Formula	Case	Theory	Remark	Result
Mo(C6H6)* + O* → Mo* + cyclo[CH(O)CHCHCHCHCH]* on Mo(321)	-	harmonic transition-state theory on RPBE//rev-vdW-DF2	an adsorbate's ring lies on the surface, and has nearly left its metal; the barrier may be far too high, as the path may not begin at the reactant's lowest pose; the path's real top is probably higher; only an estimate, as no saddle converged	log10 of the site-normalized forward rate constant in s⁻¹ at unit coverages, 200 °C -14.0; log10 of the site-normalized forward rate constant in s⁻¹ at unit coverages, 300 °C -9.1; log10 of the site-normalized forward rate constant in s⁻¹ at unit coverages, 400 °C -5.8
the reaction cyclo[C(CH2)CCHCHCH]* → cyclo[C(CH2)CCCHCH]* + H* on Al-terminated D023-ZrAl3(110)	-	harmonic transition-state theory on r2SCAN+rVV10//rev-vdW-DF2	the same calculation in rev-vdW-DF2 missed its lab check on barriers	log10 k_fwd (s⁻¹) at 200 °C 1.3; log10 k_fwd (s⁻¹) at 300 °C 3.4; log10 k_fwd (s⁻¹) at 400 °C 4.8; log10 of the backward rate constant in site⁻¹ s⁻¹ at 300 °C and unit coverages 0.3
the reaction O2* → 2 O* on Rh(111) precovered with 9.9 CO per nm²	1.01 nm² cell	harmonic transition-state theory on r2SCAN+rVV10//rev-vdW-DF2	the same calculation in rev-vdW-DF2 missed its lab check on clean surfaces' barriers; the slab's lower magnetic state isn't used	log10 k_fwd (s⁻¹) at 200 °C 10.3; log10 k_fwd (s⁻¹) at 300 °C 10.7; log10 k_fwd (s⁻¹) at 400 °C 11.1; log10 of the backward rate constant in site⁻¹ s⁻¹ at 300 °C and unit coverages -10.6
reaction Al(N(CH3)2)(acac)* → Al(acac)* + N(CH3)2* on Al/Cu-terminated η2-CuAl(001) (axes b < c < a)	acac: acetylacetonate	harmonic transition-state theory on optB88-vdW//rev-vdW-DF2	the same calculation in rev-vdW-DF2 missed its lab check on barriers; the saddle has no imaginary mode on a rigid slab	log10 k_fwd (s⁻¹) at 200 °C 2.8; log10 k_fwd (s⁻¹) at 300 °C 4.7; log10 k_fwd (s⁻¹) at 400 °C 6.0; log10 of the backward rate constant in site⁻¹ s⁻¹ at 300 °C and unit coverages 7.9
the reaction Ru(CH2CHCHCH2)(CO)3* + O* → Ru(CH2CHCHCH2)(CO)2* + CO2* on Ru(0001) precovered with 10.1 O per nm²	1.59 nm² cell	harmonic transition-state theory on r2SCAN+rVV10//rev-vdW-DF2	the same calculation in rev-vdW-DF2 missed its lab check on clean surfaces' barriers; a ligand is bound by another atom than usual; the barrier may be too high, as the path starts above the reactants' lowest state; the barrier may be too low, as DFT didn't follow the whole path; a lower path may have been missed; may be too fast, as any rise to the separated fragments isn't counted	log10 of the site-normalized forward rate constant in s⁻¹ at unit coverages, 200 °C -9.5; log10 of the site-normalized forward rate constant in s⁻¹ at unit coverages, 300 °C -5.1; log10 of the site-normalized forward rate constant in s⁻¹ at unit coverages, 400 °C -2.0
the reaction NO* → N* + O* on Ir(100)	-	harmonic transition-state theory on RPBE//rev-vdW-DF2	-	log10 k_fwd (s⁻¹) at 200 °C 7.0; log10 k_fwd (s⁻¹) at 300 °C 7.9; log10 k_fwd (s⁻¹) at 400 °C 8.6; log10 of the backward rate constant in site⁻¹ s⁻¹ at 300 °C and unit coverages 4.1
AlH(CH3)2* → Al(CH3)2* + H* step on Al-terminated RuAl(100) at a PF3 precoverage of 1.9 nm⁻²	1.07 nm² cell	harmonic transition-state theory on r2SCAN+rVV10//rev-vdW-DF2	the same calculation in rev-vdW-DF2 missed its lab check on clean surfaces' barriers; it may split as it lands	log10 k_fwd (s⁻¹) at 200 °C 3.2; log10 k_fwd (s⁻¹) at 300 °C 5.0; log10 k_fwd (s⁻¹) at 400 °C 6.3
reaction Hf(HCl)(NH2)CpCl* → Hf(NH2)CpCl* + HCl* on Hf/N-terminated HfN(100)	-	harmonic transition-state theory on r2SCAN+rVV10//rev-vdW-DF2	the same calculation in rev-vdW-DF2 missed its lab check on barriers; a reactant or product has no intact minimum	log10 k_fwd (s⁻¹) at 200 °C 10.8; log10 k_fwd (s⁻¹) at 300 °C 11.1; log10 k_fwd (s⁻¹) at 400 °C 11.2
the reaction SiH3CH3* → CH3* + SiH3* on Si-terminated Mo3Si(110) precovered with 5.9 I per nm²	1.35 nm² cell	harmonic transition-state theory on RPBE//rev-vdW-DF2	the layer rearranges into a higher form than its reference, and a lower one may exist; the reactant is unbound in this method, so this means little	log10 k_fwd (s⁻¹) at 200 °C -16.5; log10 k_fwd (s⁻¹) at 300 °C -12.0; log10 k_fwd (s⁻¹) at 400 °C -8.9
the reaction SiHCl3* → SiHCl2* + Cl* on Ni/Si-terminated NiSi(111) precovered with 8.6 CO per nm²	1.16 nm² cell	harmonic transition-state theory on r2SCAN+rVV10//rev-vdW-DF2	the same calculation in rev-vdW-DF2 missed its lab check on clean surfaces' barriers; the surface itself rearranges; the barrier may be too high, as the path starts above the reactants' lowest state; the layer rearranges into a higher form than its reference, and a lower one may exist; further bonds break past the saddle	log10 k_fwd (s⁻¹) at 200 °C -15.1; log10 k_fwd (s⁻¹) at 300 °C -10.3; log10 k_fwd (s⁻¹) at 400 °C -6.9
reaction Ni(tmeda)(C2H5)Cl* + H* → Ni(tmeda)Cl* + C2H6* on Al-terminated Ni2Al3(10-11)	tmeda: tetramethylethylenediamine	harmonic transition-state theory on r2SCAN+rVV10//rev-vdW-DF2	the same calculation in rev-vdW-DF2 missed its lab check on barriers; a bond is so stretched that an adsorbate may be little more than its pieces; a pose with a barely broken bond is lower	log10 of the site-normalized forward rate constant in s⁻¹ at unit coverages, 200 °C -3.9; log10 of the site-normalized forward rate constant in s⁻¹ at unit coverages, 300 °C -0.8; log10 of the site-normalized forward rate constant in s⁻¹ at unit coverages, 400 °C 1.4
reaction AlH(CH3)2* → AlH(CH3)* + CH3* on Al-terminated γ-TiAl(110) precovered with 4.4 N(CH3)2 per nm²	1.37 nm² cell	harmonic transition-state theory on RPBE//rev-vdW-DF2	the layer rearranges into a higher form than its reference, and a lower one may exist; an adsorbed state may be short-lived; only an estimate, as no saddle converged; further bonds break past the saddle; the reactant is unbound in this method, so this means little	log10 k_fwd (s⁻¹) at 200 °C 6.4; log10 k_fwd (s⁻¹) at 300 °C 7.4; log10 k_fwd (s⁻¹) at 400 °C 8.1